crystal & space group & case & functional & remark & result \\
\hline
gas-phase reaction GaCl2(NHiPr) → GaCl2(NH2) + propene & - & - & r²SCAN-D4//PBE0-D3(BJ) & not checked against measurements & ΔH_298K for the reaction 70.5 kJ mol⁻¹ \\
PtAl2 & Fm-3m & H trapped at a vacancy of Pt, H next to 2 Al & DFT-r2SCAN & - & d$_{min}$(H-Al) 1.78 Å; off-center displacement of H from the vacancy at the nearest ideal Pt site 1.11 Å \\
reaction Rh(acac)3* → Rh(CH3C(O)CHC(CH2)O)(acac)2* + H* on Rh(111) precovered with 3.8 CO per nm² & - & 1.57 nm² cell, acac: acetylacetonate & harmonic transition-state theory on r²SCAN+rVV10//rev-vdW-DF2 & the same calculation in rev-vdW-DF2 missed its lab check on clean surfaces' barriers; the barrier may be too high, as the path starts above the reactants' lowest state; the slab's lower magnetic state isn't used; may be too fast, as any rise to the separated fragments isn't counted & log10(k$_{f}$/s⁻¹) at 200 °C 10.6; log10(k$_{f}$/s⁻¹) at 300 °C 11.2; log10(k$_{f}$/s⁻¹) at 400 °C 11.5 \\
rutile TiO$_{2}$ with 1 Ti replaced by Al and 1 by Ta in a supercell of 8 formula units & - & lowest arrangement found, (101) film clamped to the lattice of IrO2, space group P1 & DFT-PBEsol & not checked against measurements; for one orientation of the dopants & lowest Γ-point optical phonon frequency (24-atom cell, no LO-TO splitting) 46 cm⁻¹; highest zone-centre optical phonon frequency in the 24-atom cell without LO-TO splitting 850 cm⁻¹ \\
(0001) surface of β-Si$_{3}$N$_{4}$ bearing 6.0 NH$_{2}$ and 6.0 NH per square nanometer & - & band of the wag of NH2 bonded to two Si (one mode per cell) at the reacting site before the step N-MoF5* + N2H4 → N-MoF4(NHNH2)* + HF (earlier: MoF6 binds at N-H and loses F as HF; one surface proton had also moved), 1.5 nm² cell & r²SCAN+rVV10 & - & contrib. of named motion to band 79 % \\
amorphous InGaZnO4 of low density (5.53 g/cm³) & - & Ga atom (bonded to 5 O at 1.89 to 2.10 Å), defect-free, quenched sample 1 & HSE06 on r²SCAN geometries & such values missed their lab check; a learned potential made the glass & nuclear quadrupole coupling constant C_Q of ⁷¹Ga 12.5 MHz \\
Al-doped rutile TiO$_{2}$ with 1 Al replacing Ti and 1 interstitial H per 8 formula units & - & lowest arrangement found, stress-free, space group P1, the ideal rutile cell's axes a ≤ b & DFT (LDA) & not checked against measurements; undoped rutile TiO2 comes out much too soft; includes local shifts around the defects & polar displacement parallel to a averaged over titanium sites 0.029 Å; average polar displacement of Ti along b 0.008 Å; average polar displacement of Ti along c 0.046 Å; ionic polarization P$_{ion}$ (nominal charges) 8.9 μC cm⁻² \\
free-standing (110) film of 10 cation layers cut from zinc blende (F-43m) AlN & - & indexed on a 4.4 × 4.4 × 4.4 Å cell, 2×2 cell, with 5 H2O taken up on each face per 54 Å² cell & r²SCAN+rVV10 & not checked against measurements & average surface M–O_3c bond length 1.82 Å; avg. Bader charge of surface O (CN = 3) -1.69 e; average bond length d$_{avg}$ between surface OH and its 1 coordinating cation 1.75 Å; average Bader charge of surface OH bonded to 1 cation -0.84 e \\